Simulation summary

gaseous IrO(C2H4)(acac), acac: acetylacetonate by ωB97M-V//ωB97X-D3(BJ) -> spin multiplicity M of the ground electronic state 3
gaseous RuHCl4I by ωB97M-V//ωB97X-V (remark: spin-contaminated; a species has a lower, rearranged form) -> spin multiplicity M of the ground electronic state 3
gaseous Co(Me-amd)(HCOO), Me-amd: N,N'-dimethylacetamidinate by ωB97M-V//ωB97X-D3(BJ) -> spin multiplicity M of the ground electronic state 4
gaseous Mo(CH2CHCHCH2)2 by ωB97M-V//ωB97X-D3(BJ) -> spin multiplicity M of the ground electronic state 3
gaseous Mo(OH)3Cl2 by ωB97M-V//ωB97X-D3(BJ) -> spin multiplicity M of the ground electronic state 2
gaseous Mo(NCMe)2⁺, rearranged, cation of: bis(acetonitrile)molybdenum by ωB97M-V//ωB97X-D3(BJ) -> spin multiplicity of the lowest electronic state 6
gaseous Cu(dmap)I, dmap: 1-dimethylamino-2-propoxide by ωB97M-V//ωB97X-D3(BJ) -> spin multiplicity M of the ground electronic state 2